Crystal, Symmetry, System, Functional, Remark, Result
orthorhombic CuSiO3 (copper(II) metasilicate), "Pmma, No. 51", +1% isotropic strain within the (001) plane, rVV10, not the ground state, maximum local spin moment 0.665 μ_B; strain energy 1.205 meV atom⁻¹; average in-plane stress (σxx + σyy)/2 (tensile > 0) 1.632 GPa
rhombohedral ScNiF6, "R-3, No. 148", at a pressure of 3 GPa, r²SCAN+rVV10, -, maximum local spin moment 2.249 μ_B
hexagonal CsGdO2, "P63/mmc, No. 194", -, DFT (PBEsol), -, maximum local spin moment 6.861 μ_B
Ca2MnI6, P-31m, -, r²SCAN+rVV10+SOC, -, maximum local spin moment 4.490 μ_B; magnitude of the largest atomic orbital magnetic moment 0.014 μ_B